formula & space group & case & method & remark & result \\
\hline
CoSi$_{2}$ & #225 & La-on-Co substitution & DFT-r2SCAN & - & partial charge on lanthanum from Bader analysis 1.09 e; magnetic moment on the La atom 0 Bohr magnetons; relaxation volume 31.9 Å^3; minimum La-Si distance 2.85 Å \\
Ga-Zn-O in the amorphous phase (Ga:Zn at. ratio 5:1) & - & O atom (bonded to 2 Ga and 1 Zn; 3.84 Å from the defect) at interstitial H (charge +1; as a hydroxyl; nearest metals Ga at 2.4 Å, Zn at 2.5 Å, Ga at 3.0 Å, Ga at 3.1 Å and Ga at 3.2 Å) & LAK on r²SCAN geometries & such values missed their lab check; a learned potential made the glass & ¹⁷O quadrupole coupling C_Q (eQV_zz/h) 4.80 MHz \\